Simulation summary

Compound; Symmetry; Method; Remark; Result
Mg₅S₄Se; I4/mmm, No. 139; SevenNet-0 (machine-learned potential); without LO-TO splitting; highest optical phonon frequency at Γ 296 cm^-1
In₂PAs; Pmn2₁, No. 31; GFN1-xTB (tight binding); -; "Voigt–Reuss–Hill shear modulus 18.77 GPa; E_VRH 50.95 GPa; Poisson's ratio (Voigt–Reuss–Hill average) 0.357; theoretical Vickers hardness (H_v, empirical model) 2.834 GPa; v_L (polycrystal) 4.068 km/s; speed of sound (shear waves, polycrystal) 1.917 km/s"